Calculated properties

Crystal; Symmetry; System; Functional; Remark; Result
Li₂CrF₆; P4₂/mnm; Pd-on-Li substitution (Pd_Li), sublattice concentration 1/8; PBE0; -; "theoretical HOMO-LUMO gap 2.203 eV; total spin moment ms of the cell 11 μB; max. atomic spin moment ms 2.570 μB"
half-Heusler ZrNiGe; F-43m; (110) face, 8.2 Å thin film; vdW-DF; doubtful: it includes the strain energy of another functional's geometry; specific surface energy 2.08 J m-2
Mg₆PtIn₂; P31m; Zn-on-Pt substitution (Zn_Pt), sublattice concentration 1/6; HSE06; -; electronic DOS in a window of about ±0.4 eV centered on the Fermi energy 0.312 states/eV per atom
Ag₂Al₂SSe₃; C2; (100) face, 5.4 Å thin film; HSE06; -; specific surface energy 0.75 J m-2
KYRuH6; F-43m; neutral O interstitial, 36-atom cell; evGW0@r2SCAN; -; "theoretical widest band gap in the vicinity of the Fermi level 3.502 eV; theoretical HOMO-LUMO gap 3.502 eV"
ZrRuCoGa; F-43m; -; HSE06; doubtful: it includes the strain energy of another functional's geometry; enthalpy of formation -0.57 eV per atom
HgZnS2; Pna21; -; PET-OMAD-S (machine-learned potential); -; B0 67 GPa
V₂MoSi; Ama2; (110) face, 7.7 Å thin film; HSE06; -; theoretical energy gap 0.00 eV
La₄PdPS₂; P2/m; -; PBEsol; -; "electronic DOS in a window of about ±0.4 eV centered on the Fermi energy 0.600 states/eV per atom; Voigt–Reuss–Hill shear modulus 34.69 GPa; polycrystalline Young's modulus (Hill) 90.86 GPa; Poisson's ratio νH in the Hill approximation 0.310; polycrystalline longitudinal sound velocity 4.534 km/s; polycrystalline transverse sound velocity 2.381 km/s"
Sn₃PtS₇Se; Cm; In-on-Sn substitution (In_Sn) (next to 6 S), sublattice concentration 1/6; r²SCAN; -; "unit-cell edge length a 12.54 Å; cell parameter along the b axis 7.473 Å; c-axis length 7.298 Å; doped-site bond distance d_avg, averaged over the 6 nearest neighbours 2.621 Å; relative change in volume per atom 0.457 %"
BaAuSn; P-6m2; (11-20) face, 7.3 Å thin film; HSE06; -; vacuum work function 3.44 eV
Pd₈AuZn₂; C2/m; (100) face, 13.1 Å thin film; mBEEF; -; electronic DOS in a window of about ±0.2 eV centered on the Fermi energy 0.810 states/eV per atom
Cu₂SiSeTe₂; Cmc2₁; (010) face, 3.5 Å thin film; HSE06; -; theoretical energy gap 2.02 eV
Cs₂NbCl₄I₂; I4/mmm; -; PBEsol+DMFT; -; "largest paramagnetic-state d-shell local moment at long times 0.952 μB; max. d-shell μ_inst 1.643 μB"
Hf₃Cu₆Ga₅; C2/m; neutral Hf vacancy (V_Hf) (12-fold site), 28-site supercell; PBEsol; -; electronic DOS in a window of about ±0.4 eV centered on the Fermi energy 0.444 states/eV per atom
Gd3CuO6; P-1; (110) surface, 5.9 Å film; HISS; doubtful: the cells may differ in a second way, such as a distortion that only some of them made, so their differences needn't come from the stated change; theoretical energy gap 2.87 eV
Nb₃Si₂; P4/mbm; Cd-on-Nb substitution (Cd_Nb) (4-fold site), sublattice concentration 1/18; PBEsol; -; ΔE_sub 1.33 eV
NaC; Immm; (010) surface, 8.1 Å film; HSE12; -; theoretical energy gap 4.75 eV
W3Fe4Ga; Pmmm; -; PET-OMat-S (machine-learned potential); -; enthalpy of formation 0.09 eV per atom
PdAl₃; Pnma; Ga-on-Al substitution (Ga_Al) (9-fold site), sublattice concentration 1/24; PBEsol; -; electronic DOS in a window of about ±0.4 eV centered on the Fermi energy 0.279 states/eV per atom
WMoAl₂; P4mm; (110) face, 9.1 Å thin film; HSE06; -; electronic DOS in a window of about ±0.2 eV centered on the Fermi energy 0.318 states/eV per atom
Zr₃Co₂Cu₃; P31m; -; PBEsol; -; electronic DOS in a window of about ±0.4 eV centered on the Fermi energy 0.818 states/eV per atom
Mg3Cd3S4Te2; P3m1; neutral Cd vacancy (next to 1 S and 3 Te), 48-atom cell; r²SCAN; -; "average outward relaxation of the first-neighbor shell around the defect -0.317 Å; largest displacement magnitude among host-lattice atoms 0.361 Å"
1T-ZrTe₂; -; Pb-on-Zr substitution (Pb_Zr), dopant: Pb, 11.1%; r2SCAN+rVV10; -; electronic DOS in a window of about ±0.4 eV centered on the Fermi energy 0.331 states/eV per atom